## Zr3RhGa5 [P-62m], (10-10) surface, 11.4 Å film
DFT (PBEsol) results
surface energy σ: 1.66 J/m^2

## Mo3Nb2Ta [P4/mmm], (101) surface plane, 9.1 Å thick
r2SCAN meta-GGA results
average DOS within approximately ±0.2 eV of the Fermi level: 0.832 states/eV per atom